Simulation summary

We ran r2SCAN+rVV10 with HSE06 band edges on tetragonal BiOI(001)/cubic ZnS(110) and found that its valence offset (film less substrate) is -0.0715 eV and its conduction offset (film less substrate) is -1.46 eV.

When P63/mmc InSe(0001) on Fm-3m CaO(100) is calculated with r2SCAN+rVV10 with HSE06 band edges, the valence offset (film less substrate) is -0.205 eV and the conduction offset (film less substrate) is -4.39 eV.

When Fm-3m PbTe(100) on Fm-3m Cs2PbCl6(100) is calculated with r2SCAN+rVV10 with HSE06 band edges, the valence offset (film less substrate) is 2.28 eV and the conduction offset (film less substrate) is 0.244 eV.

When I-4 ZnAl2Se4(100) on I-4 ZnGa2S4(100) is calculated with r2SCAN+rVV10 with HSE06 band edges, the valence offset (film less substrate) is 0.423 eV and the conduction offset (film less substrate) is 0.0791 eV.

We ran r2SCAN+rVV10 with HSE06 band edges on monoclinic PaOBr₃(101̄)/cubic Si(100) and found that its valence offset (film less substrate) is -1.79 eV and its conduction offset (film less substrate) is -0.107 eV.

When chalcopyrite AgInTe₂(110)/skutterudite CoSb₃(110) is calculated with r2SCAN+rVV10 with HSE06 band edges, the valence offset (film less substrate) is -0.429 eV and the conduction offset (film less substrate) is -0.426 eV.

We ran r2SCAN+rVV10 with HSE06 band edges on monoclinic BiO₂(001)/monoclinic BiVO₄(111̄) and found that its valence offset (film less substrate) is -1.32 eV and its conduction offset (film less substrate) is -2.15 eV.

We ran r2SCAN+rVV10 with HSE06 band edges on hexagonal SrP(101̄0)/monoclinic Gd₃BiO₃(100) (remark: 4f levels left out) and found that its valence offset (film less substrate) is -1.02 eV and its conduction offset (film less substrate) is -0.502 eV.

We ran r2SCAN+rVV10 with HSE06 band edges on trigonal CaMg₂Bi₂(101̄1)/cubic BaS(100) and found that its valence offset (film less substrate) is 3.04 eV and its conduction offset (film less substrate) is 0.546 eV.

We ran r2SCAN+rVV10 with HSE06 band edges on Pnma Ca2Si(011) on Fm-3m BaF2(110) and found that its valence offset (film less substrate) is 7.35 eV and its conduction offset (film less substrate) is -0.804 eV.

When Fm-3m SrTe(100) on F-43m NdPdBi(110), fit 2 is calculated with r2SCAN+rVV10 with HSE06 band edges (remark: 4f levels left out), the valence offset (film less substrate) is -1.47 eV and the conduction offset (film less substrate) is 0.517 eV.

We ran r2SCAN+rVV10 with HSE06 band edges on orthorhombic MgB₇(001)/hexagonal MoTe₂(0001) and found that its valence offset (film less substrate) is -0.807 eV and its conduction offset (film less substrate) is 0.138 eV.

We ran r2SCAN+rVV10 with HSE06 band edges on B3 AlSb(110)/orthorhombic Ba₂ZnSb₂(010) and found that its valence offset (film less substrate) is -0.470 eV and its conduction offset (film less substrate) is 0.469 eV.

When monoclinic LaNbO₄(110)/trigonal CaMg₂As₂(101̄1) is calculated with r2SCAN+rVV10 with HSE06 band edges, the valence offset (film less substrate) is -3.18 eV and the conduction offset (film less substrate) is 0.239 eV.

We ran r2SCAN+rVV10 with HSE06 band edges on P21/c Ag2SiS3(10-1) on R-3 YI3(0001) and found that its valence offset (film less substrate) is 0.688 eV and its conduction offset (film less substrate) is -0.185 eV.

When orthorhombic OsP₂(010)/rhombohedral Al₂O₃(011̄2) is calculated with r2SCAN+rVV10 with HSE06 band edges, the valence offset (film less substrate) is 2.90 eV and the conduction offset (film less substrate) is -3.92 eV.